Simulation summary

Within r²SCAN, ZnTh₂ in I4/mcm is found to have a formation enthalpy of -0.17 eV per atom. Within r²SCAN, Cs3InF6 in P21/c is found to have an ε_inf of 2.19, a frequency of the lowest Γ-point optical mode of 32 cm-1 and a wavenumber of the highest vibrational mode at the Brillouin zone center with TO–LO splitting of 481 cm-1. Ca2Pb5Si in P4/mmm (wavelength: 532, thickness: 10) was studied in GGA-PBEsol, where its C* equals 2, its solar absorption efficiency of a flat surface equals 18 %, its luminous transmittance in daylight (10 nm film) equals 22 %, its width of the hyperbolic energy window equals 0.00 eV and its polarised reflectance contrast ΔR at 532 nm equals 1 points. Within r²SCAN, VTiN₂ in P6₃/mmc is found to have a total magnetic moment per atom of 0.00 μ_B/atom. Within GGA-PBEsol, TaYC₂ in R3̄m is found to have a formation enthalpy of -0.57 eV per atom. Within r2SCAN+D4, SbO₂H in P2₁ is found to have a ρ_calc of 4.97 g/cm^3 and an energy relative to competing phases of 8 meV per atom. Within r²SCAN, PdLaO₂Cl in Pnma is found to have a formation enthalpy of -2.00 eV per atom. BiThO₆I in Pc was studied in r²SCAN, where its ε_inf equals 4.87. SnHgSr₂ in Cmcm was studied in r2SCAN with spin-orbit coupling, where its E_inv (r2SCAN, negative for inverted bands) equals -0.61 eV. BiSr₂SbO₆ in P2₁/c was studied in HSE, where its theoretical E_g (direct) equals 4.02 eV, its theoretical E_gap with SO coupling equals 2.83 eV, its ρ_calc equals 6.83 g/cm^3 and its energy relative to competing phases equals 19 meV per atom. Within GGA-PBEsol, YAlSi3 in Imma is found to have a total magnetic moment per atom of 0.00 μ_B/atom. Within r²SCAN, FeB-type CuY is found to have a theoretical band-gap energy of 0.00 eV. When CuY (B2 (CsCl type), Pm-3m) is measured, the band gap is 0 eV (a metal, no gap).